First-principles data

Pt$_2$NbMg in P4/mmm by HSE → near-Fermi-level density of states (DOS, window half-width ≈ 0.2 eV) 0.261 states/eV per atom, VRH shear modulus G 99.86 GPa, Young's modulus (Voigt–Reuss–Hill average) 252.2 GPa, elastic tensor component C$_{11}$ 357.3 GPa, elastic tensor component C$_{12}$ 67.33 GPa, elastic tensor component C$_{13}$ 126.2 GPa
Cd$_3$ZnSSe$_2$Te in Cm, under uniaxial strain of +2% in the [010] direction by PET-OMat-S (machine-learned potential) → strain energy 1.652 meV/atom, σ (uniaxial, tension positive) 0.922 GPa
Sn$_2$Cd$_2$AsSb$_3$ in C2, under uniaxial strain of -1.5% in the [100] direction by SevenNet-l3i5 (machine-learned potential) → lowest optical phonon frequency at Γ (imaginary shown as negative) 27.74 cm⁻¹
Pb2GeSSe2 in Imm2 by r²SCAN+SOC (remark: doubtful: it includes the strain energy of another functional's geometry) → E$_{form}$ -0.40 eV atom⁻¹
MoSbF$_6$ in R$\bar{3}$ by PBEsol0 (remark: doubtful: it relaxed to a cell whose proportions differ from the given one's by over 8%) → max. atomic spin moment m$_s$ 1.982 Bohr magnetons
Sb$_2$TlO$_4$F in C2/m by DFT-LDA → calculated E$_g$ (direct) 1.167 eV
InSc2Zr in P4/mmm by GGA-PBEsol → lowest optical phonon frequency at Γ (imaginary shown as negative) 107.2 cm⁻¹, phonon resistivity ρ$_{ph}$ perpendicular to c at room temperature 33.43 μΩ-cm, phonon-limited electrical resistivity ρ$_c$ at room temperature 81.94 μΩ-cm, e-ph coupling constant 0.454, average distance an electron travels between collisions at room temperature 3.782 nm
Al$_8$LaCa$_3$ in P3m1 by MACE-MPA-0 (machine-learned potential) → lowest optical phonon frequency at Γ (imaginary shown as negative) 99.39 cm⁻¹